Simulation summary

We ran r2SCAN on GaAl2BN4 (space group Pmm2) (at 8 GPa) and found that its m_e* is 0.32 m0.

When MgZn3Se4 (space group Pmm2) is calculated with PBE, the m_e* is 0.12 m0.

We ran r2SCAN+D3(BJ) on AuBiF4 (space group Cmmm) and found that its m_e* is 0.67 m0.

When ordered AlAs0.5Sb0.5 (space group R3m) (biaxially strained by +1.6% in the (0001) plane, cell otherwise fixed) is calculated with PBE+D3, the m_e* is 0.08 m0.

When K4CuAgP2 (space group C2/m) is calculated with PBE, the m_e* is 0.39 m0.

We ran WC on Ge2 N4 Zr1 (space group R3m) (ε_[0001] = -1.5%, uniaxial) and found that its m_e* is 0.16 m0.

When a sheet of In2SeS (-1.5% biaxial strain in its plane) is calculated with PBEsol, the m_e* is 0.22 m0.

We ran r2SCAN on wurtzite boron monophosphide and found that its m_e* is 0.34 m0. In the lab, BP (zincblende, F-43m) shows an electron mass of 0.67 m_e (300 K).

We ran PBE on Zn2InAl3O8 (space group Cm) (-1.5% biaxial strain in the (100) plane) and found that its m_e* is 0.29 m0.

When Ba2 O6 Ti1 Zr1 (space group Amm2) (+3% (001) biaxial strain) is calculated with PBE, the m_e* is 1.47 m0.

We ran PBEsol on ordered CdSe0.2Te0.8 (space group R3m) and found that its m_e* is 0.05 m0.

We ran PBEsol on Al1 Fe2 O6 Sc1 (space group R3) (remark: doubtful) and found that its m_e* is 2.44 m0.

We ran PBE+D3(BJ) on PbZnI4 (space group P3m1) (-2.4% biaxial strain in the (0001) plane) and found that its m_e* is 0.42 m0.

We ran r2SCAN on alpha-caesium lead triiodide (space group Pm-3m) and found that its m_e* is 0.18 m0.

When ordered PbS0.2Te0.8 (space group I4/mmm) (at a pressure of 1 GPa) is calculated with PBE, the m_e* is 0.18 m0.

We ran PBEsol on O3 Pb1 Sn1 (space group Amm2) (biaxially strained by -3.6% in the (001) plane, cell otherwise fixed) and found that its m_e* is 0.29 m0.

We ran r2SCAN on sphalerite (zinc monosulfide) (+2.4% (001) biaxial strain) and found that its m_e* is 0.18 m0. In the lab, unstrained ZnS (zincblende, F-43m) shows an electron mass of 0.34 m_e (average mass at zone centre).

We ran PBE+U on BaSrHfTiO6 (space group Pmmm) and found that its m_e* is 0.68 m0.

When Al1 Ga2 N3 (space group Cm) is calculated with PBEsol, the m_e* is 0.22 m0.

We ran LDA on GeBr4 (space group P-43m) (remark: doubtful) and found that its m_e* is 0.34 m0.

When LaAlO3 (space group Imma) (+2% uniaxial strain along [001], other dimensions held) is calculated with PBEsol, the m_e* is 0.67 m0.

We ran PBEsol on Hf1 O6 Si2 (space group C222) and found that its m_e* is 0.57 m0.

We ran PBE on HgZnSiTe4 (space group I-4) and found that its m_e* is 0.13 m0.

When hexagonal boron nitride (biaxially strained by +2.4% in the (0001) plane, cell otherwise fixed) is calculated with rev-vdW-DF2, the m_e* is 0.52 m0.

We ran GLLB-SC on GeSiO4 (space group C2) (+4.5% uniaxial strain along [001]) and found that its m_e* is 0.71 m0.

We ran PBEsol+U on ZrSnO4 (space group Pc) and found that its m_e* is 0.54 m0.

When Cl8 Hg1 Rb4 Zn1 (space group Pm) (at the lattice parameters of Cs4ZnHgCl8) is calculated with PBEsol, the m_e* is 0.78 m0.

We ran PBE+D3(BJ) on PbZrO2Br2 (space group P4mm) and found that its m_e* is 1.22 m0.

When CsSbP2O8 (space group P-3) (-1.6% uniaxial strain along [0001]) is calculated with optB88-vdW, the m_e* is 1.13 m0.

We ran GFN1-xTB (tight binding) on ordered WS1.5Se0.5 (space group P3m1) (ε_[11-20] = +3%, uniaxial) and found that its m_e* is 0.57 m0.

We ran LDA on Mg5 O6 Zn1 (space group C2/m) (ε_[100] = -3.6%, uniaxial) and found that its m_e* is 0.34 m0.

We ran PBE on scandium sesquiselenide (space group Pnma) (+2% (100) biaxial strain) and found that its m_e* is 0.77 m0.